{"compound": "diamond cubic Si", "space_group": "Fd-3m", "system": "Al on Si's site next to interstitial O, charge -1, C1 but nearly Cs symmetry, atom: the defect's O, with 1 Si and 1 Al as neighbours", "method": "r2SCAN meta-GGA", "Si–O–Al bond angle [°]": 155}